1. a-SiO₂ with a surface OH coverage of 4.1 per nm², tetrakis(dimethylamido)titanium adsorbed on a full inhibitor layer of bis(dimethylamino)dimethylsilane (bound by SiMe2(NMe2)2 + H* → SiC4H12N* + C2H7N; 2.1 per nm²), less one molecule per cell,, in-plane cell area 1.45 nm²: rev-vdW-DF2//r2SCAN+rVV10 (remark: not checked against measurements; one patch of a glass that a learned potential made; the reference layer relaxed to a lower form; the slab has a lower form) E_ads of the molecule (negative = bound) -0.65 eV
2. non-crystalline Si₃N₄ with 4.3 surface NH₂ and 4.3 surface NH per square nanometer, RuO4 adsorbed on a full inhibitor layer of 1,2,4-triazole (bound by triazole + NH2* → C2H2N3* + NH3; 3.4 per nm²), in-plane cell area 1.16 nm²: optB88-vdW//r2SCAN+rVV10 (remark: not checked against measurements; one patch of a glass that a learned potential made; the slab has a lower form) E_ads of the molecule (negative = bound) -0.68 eV
3. bare W(110) surface, tricarbonyl(cycloheptatriene)molybdenum adsorbed on a full inhibitor layer of acetylacetone (enol) (bound by Hacac → C5H7O2* + ½ H2; 2.7 per nm²), less one molecule per cell,, in-plane cell area 1.48 nm²: rev-vdW-DF2//r2SCAN+rVV10 (remark: not checked against measurements) E_ads of the molecule (negative = bound) -3.54 eV